DFT results

ordered Sr₀.₂₅Ca₀.₇₅O (Pm3̄m), iron incorporated on the calcium sublattice
functional: r2SCAN with HSE06 band edges
number of unpaired spins in charge state +2: 4
number of unpaired spins in charge state +1: 5
number of unpaired spins in charge state 0: 4
number of unpaired spins in charge state -1: 3

CdIn₄As₄Se (R3m), cadmium vacancy defect
functional: r2SCAN+rVV10 with HSE06 band edges
remark: further charges may be stable
number of unpaired spins in charge state -1: 1
number of unpaired spins in charge state -2: 0.00

Mg₃Se₂S (Cc), selenium vacancy defect, Wyck. 4a, frac. coords. 0.38 0.08 0.13
functional: r2SCAN+rVV10 with HSE06 band edges
number of unpaired spins in charge state +2: 0.00
number of unpaired spins in charge state +1: 1
number of unpaired spins in charge state 0: 0.00
number of unpaired spins in charge state -1: 1

scheelite LaNbO₄, titanium incorporated on the niobium sublattice
functional: r2SCAN with HSE06 band edges
remark: further charges may be stable
number of unpaired spins in charge state +2: 1
number of unpaired spins in charge state +1: 0.00
number of unpaired spins in charge state -1: 0.00

Cd₃BeTe₄ (P4̄3m), beryllium vacancy defect
functional: r2SCAN+rVV10 with HSE06 band edges
remark: further charges may be stable
number of unpaired spins in charge state +2: 0.00
number of unpaired spins in charge state -1: 1
number of unpaired spins in charge state -2: 0.00

CdBeS2 (Pna21), Cd vacancy
functional: r2SCAN with HSE06 band edges
remark: further charges may be stable
number of unpaired spins in charge state +2: 0.00
number of unpaired spins in charge state -1: 1
number of unpaired spins in charge state -2: 0.00

Ag₂Ti₄O₉ (C2/m), native titanium interstitial
functional: r2SCAN with HSE06 band edges
remark: further charges may be stable
number of unpaired spins in charge state +4: 0.00
number of unpaired spins in charge state +3: 1
number of unpaired spins in charge state +2: 0.00
number of unpaired spins in charge state +1: 1

Cd₄Al₆MoO₁₆ (I4̄3m), indium incorporated on the cadmium sublattice
functional: r2SCAN with HSE06 band edges
number of unpaired spins in charge state +1: 0.00
number of unpaired spins in charge state 0: 1
number of unpaired spins in charge state -1: 0.00

C₆H₄CsNO₃ (P2₁/c), carbon vacancy defect, atomic position 4e: 0.49, 0.0, 0.66
functional: r2SCAN+rVV10 with HSE06 band edges
number of unpaired spins in charge state +1: 1
number of unpaired spins in charge state 0: 0.00

YScO₂(O₂) (Cm), fluorine incorporated on the oxygen sublattice, Wyck. 2a, frac. coords. 0.59 0 0.76
functional: r2SCAN with HSE06 band edges
number of unpaired spins in charge state +1: 0.00
number of unpaired spins in charge state 0: 1
number of unpaired spins in charge state -1: 0.00

YCuW₂O₈ (P1̄), cobalt incorporated on the copper sublattice
functional: r2SCAN with HSE06 band edges
remark: further charges may be stable
number of unpaired spins in charge state +1: 3
number of unpaired spins in charge state 0: 2

Cu2BeSiS4 (I-42m), Mg on Cu's site
functional: r2SCAN with HSE06 band edges
number of unpaired spins in charge state +1: 0.00
number of unpaired spins in charge state 0: 1
number of unpaired spins in charge state -1: 0.00

LiNb₃O₈ (Cmcm), oxygen vacancy defect, on the 4c site with fractional coordinates (0, 0.92, 0.25)
functional: r2SCAN with HSE06 band edges
remark: further charges may be stable
number of unpaired spins in charge state +2: 0.00
number of unpaired spins in charge state +1: 1
number of unpaired spins in charge state 0: 0.00

Ba₂ScSbO₆ (Fm3̄m), potassium incorporated on the barium sublattice
functional: r2SCAN with HSE06 band edges
remark: further charges may be stable
number of unpaired spins in charge state 0: 1
number of unpaired spins in charge state -1: 0.00

NaBa₃TaO₆ (R3̄c), magnesium incorporated on the sodium sublattice
functional: r2SCAN with HSE06 band edges
remark: further charges may be stable
number of unpaired spins in charge state +1: 0.00
number of unpaired spins in charge state 0: 1

cubic Lu₂O₃, fluorine incorporated on the oxygen sublattice
functional: r2SCAN with HSE06 band edges
remark: further charges may be stable
number of unpaired spins in charge state +1: 0.00
number of unpaired spins in charge state 0: 1

MgCuP (Pnma), nickel incorporated on the magnesium sublattice
functional: r2SCAN with HSE06 band edges
remark: further charges may be stable
number of unpaired spins in charge state 0: 2
number of unpaired spins in charge state -1: 1

ordered Mg₀.₇₅Hg₀.₂₅Se (Pmn2₁), mercury-on-magnesium antisite defect, Wyck. 2a, frac. coords. 0 0.17 0
functional: r2SCAN+rVV10 with HSE06 band edges
number of unpaired spins in charge state +1: 1
number of unpaired spins in charge state 0: 0.00

chalcopyrite CuAlS₂, sulfur-on-aluminum antisite defect
functional: r2SCAN with HSE06 band edges
number of unpaired spins in charge state +1: 0.00
number of unpaired spins in charge state 0: 1
number of unpaired spins in charge state -1: 0.00
number of unpaired spins in charge state -2: 1
number of unpaired spins in charge state -3: 0.00

gamma-Ge₃N₄ (Fd3̄m), nitrogen vacancy defect
functional: r2SCAN with HSE06 band edges
number of unpaired spins in charge state +3: 0.00
number of unpaired spins in charge state +2: 1
number of unpaired spins in charge state +1: 0.00
number of unpaired spins in charge state 0: 1
number of unpaired spins in charge state -1: 0.00

Th₂O(PO₄)₂ (Cmce), fluorine incorporated on the oxygen sublattice, Wyck. 4a, frac. coords. 0 0 0
functional: r2SCAN with HSE06 band edges
remark: further charges may be stable
number of unpaired spins in charge state +1: 0.00
number of unpaired spins in charge state 0: 1

BaSb₂F₁₂ (P1̄), native fluorine interstitial
functional: r2SCAN+rVV10 with HSE06 band edges
number of unpaired spins in charge state +1: 0.00
number of unpaired spins in charge state 0: 1
number of unpaired spins in charge state -1: 0.00

tetragonal YNbO₄ (I4₁/a), zirconium incorporated on the yttrium sublattice
functional: r2SCAN with HSE06 band edges
remark: further charges may be stable
number of unpaired spins in charge state +1: 0.00
number of unpaired spins in charge state 0: 1

BaV₂TeO₈ (P2₁/c), lanthanum incorporated on the barium sublattice
functional: r2SCAN with HSE06 band edges
number of unpaired spins in charge state +1: 0.00
number of unpaired spins in charge state 0: 1